Computed values

Crystal, Symmetry, Method, Bulk modulus B_0 [GPa], measured
tetragonal PtCu₂Zn, "P4/mmm, no. 123", DFT (r2SCAN), 181, -
hexagonal BaCuAu, "P-6m2, no. 187", DFT (r2SCAN), 50, -
triclinic Ca₃Fe₇Si₆O₂₄, "P1, no. 1", r²SCAN+U, 155, -
LiGaO2, Pna21, DFT (r2SCAN), 95, -
tetragonal Ni₈Rh, "I4/mmm, no. 139", DFT (r2SCAN), 222, -
hexagonal Ti₂PdCuGa₂, "P-6m2, no. 187", DFT (r2SCAN), 142, -
TlPrTe2, R-3m, r²SCAN+rVV10, 34, -
AgTaWO6, P-31c, DFT (r2SCAN), 83, -
orthorhombic BaAgIn₃, "Cmcm, no. 63", DFT (r2SCAN), 46, -
LiNb3Cl8, Cmce, DFT (r2SCAN), 24, -
ZnAs2, P21/c, DFT (r2SCAN), 60, bulk modulus = 56 GPa
hexagonal W₂TeS₃, "P-6m2, no. 187", r²SCAN+rVV10, 56, -
hexagonal LaY₃Se₄, "P6₃/mmc, no. 194", r²SCAN+rVV10, 82, -
orthorhombic BaSm₂Te₄, "Pnma, no. 62", r²SCAN+rVV10, 41, -
tetragonal CoIr, "I4₁/amd, no. 141", DFT (r2SCAN), 266, -
tetragonal Sr₂AuZn₃Ge₄, "P-4m2, no. 115", DFT (r2SCAN), 68, -
rhombohedral Y₃Co₇Cu₂, "R-3m, no. 166", DFT (r2SCAN), 121, -
monoclinic VMoMn₄, "C2, no. 5", DFT (r2SCAN), 96, -
VPO4, Pnma, r²SCAN+U, 120, -
tetragonal BaCu₂V₂O₈, "I-42d, no. 122", DFT (r2SCAN), 66, -
monoclinic Zr₃Fe, "C2/m, no. 12", DFT (r2SCAN), 99, -
orthorhombic BaMn₂O₄(O₂)₂, "Fddd, no. 70", DFT (r2SCAN), 55, -
monoclinic Sr₃Mg₂Au₄, "C2/m, no. 12", DFT (r2SCAN), 47, -
triclinic NaBi₃V₂O₁₀, "P1, no. 1", DFT (r2SCAN), 43, -
hexagonal LuMn₆Ge₆, "P6/mmm, no. 191", DFT (r2SCAN), 137, -
FeAlF6, P-31c, r²SCAN+U, 60, -
Sc4MgCu, P4/mmm, DFT (r2SCAN), 60, -
η-Mn₃N₂, -, DFT (r2SCAN), 138, -
hexagonal Y₆NiSb₂, "P-62m, no. 189", r²SCAN+rVV10, 66, -
cubic TmRuGa₃, "Pm-3m, no. 221", DFT (r2SCAN), 126, -
TaNi2Ir, Amm2, DFT (r2SCAN), 276, -
orthorhombic KBi(SO₄)Cl₂, "P2₁2₁2₁, no. 19", DFT (r2SCAN), 23, -